Q: What does PBEsol give for In3V3As8 (Pm)?
A: The magnetic moment per atom is 0.06 μB/atom.